{"compound": "α-Al2O3", "space_group": "R-3c", "system": "Ge–vacancy defect pair (Ge_Al–Va_O), charge -2, spin 1/2, about C1 symmetry, nucleus: Al with 5 O at 1.78 to 2.19 Å, 2.36 Å from the atom with the most spin", "method": "r²SCAN on HSE06 geometries", "e²qQ/h of ²⁷Al [MHz]": -12.9, "local spin population from Voronoi analysis [electrons]": 0.054}
{"compound": "wurtzite AlN", "space_group": "P63mc", "system": "N on Al's site, charge +3, spin 1/2, about Cs symmetry, nucleus: Al with 4 N at 1.87 to 1.91 Å, 1.91 Å from the atom with the most spin", "method": "HSE06", "e²qQ/h of ²⁷Al [MHz]": 5.63, "quadrupolar asymmetry parameter ηQ": 0.46, "local spin population from Voronoi analysis [electrons]": 0.002, "integrated s spin density inside the atomic PAW sphere [electrons]": -0.003, "p-projected spin magnetization within the atom's PAW sphere [electrons]": -0.005, "integrated d spin density inside the atomic PAW sphere [electrons]": 0.004}